Calculated properties

r²SCAN gives W$_{4}$Ga$_{2}$C$_{3}$ (P6$_{3}$/mmc, no. 194) a crystallographic density D$_{x}$ of 13.56 g cm⁻³, a decomposition energy ΔE$_{d}$ (compound minus competing phases) of 186 meV atom⁻¹, a cohesive energy of 6.67 eV per atom and a Fermi-level density of states of 0.53 per eV per atom.
r²SCAN predicts that Pt$_{4}$Si$_{7}$ (Pnma, no. 62) has a net magnetization of 0.00 μ_B/atom.